Simulation summary

compound, case, theory, remark, result
the reaction cod* + O* → cyclo[CCH2CH2CHCHCH2CH2CH]* + OH* on Ru(0001), "cod: 1,5-cyclooctadiene", harmonic transition-state theory on r2SCAN+rVV10//rev-vdW-DF2, the same calculation in rev-vdW-DF2 missed its lab check on barriers, base-10 logarithm of the per-site forward rate constant in s⁻¹ at 200 °C and unit coverages -0.1; base-10 logarithm of the per-site forward rate constant in s⁻¹ at 300 °C and unit coverages 2.3; base-10 logarithm of the per-site forward rate constant in s⁻¹ at 400 °C and unit coverages 4.0; base-10 logarithm of the per-site reverse rate constant in s⁻¹ at 300 °C and unit coverages 4.6
surface reaction CH₃(ads) + O(ads) → CH₂(ads) + OH(ads) on Rh(111), -, harmonic transition-state theory on RPBE//rev-vdW-DF2, -, base-10 logarithm of the per-site forward rate constant in s⁻¹ at 200 °C and unit coverages -0.3; base-10 logarithm of the per-site forward rate constant in s⁻¹ at 300 °C and unit coverages 2.1; base-10 logarithm of the per-site forward rate constant in s⁻¹ at 400 °C and unit coverages 3.7; base-10 logarithm of the per-site reverse rate constant in s⁻¹ at 300 °C and unit coverages 3.1
Langmuir–Hinshelwood step MoO₂Cl₂* + B* → MoO₂Cl* + BCl* on the (110) surface of Mo precovered with 23.2 B per nm², simulation cell of 1.12 nm² in the surface plane, harmonic transition-state theory on rev-vdW-DF2, "this method missed its lab check on clean surfaces' barriers; the barrier may be far too high, as the path may not begin at the reactant's lowest pose; may be too fast, as any rise to the separated fragments isn't counted", base-10 logarithm of the per-site forward rate constant in s⁻¹ at 200 °C and unit coverages -10.7; base-10 logarithm of the per-site forward rate constant in s⁻¹ at 300 °C and unit coverages -6.4; base-10 logarithm of the per-site forward rate constant in s⁻¹ at 400 °C and unit coverages -3.3
the reaction Ir(C2H4)2(Cp)* → Ir(cyclo[CCHCHCHCH])(C2H4)2* + H* on Ir(211) precovered with 5.5 H per nm², 1.82 nm² cell, harmonic transition-state theory on r2SCAN+rVV10//rev-vdW-DF2, "the same calculation in rev-vdW-DF2 missed its lab check on clean surfaces' barriers; may be too fast, as any rise to the separated fragments isn't counted", "log10 kf(200 °C) in s⁻¹ 5.5; log10 kf(300 °C) in s⁻¹ 7.0; log10 kf(400 °C) in s⁻¹ 8.0; log10 of the reactive sticking coefficient at 300 °C, neglecting site blocking by the layer 0.0"